PBEsol run on cubic Ti6PdAu (Pm-3) finished: atomic volume = 15.8 Å³ per atom
r2SCAN run on KSrSc6Au8Ge8 (P3m1) finished: bulk modulus B = 78 GPa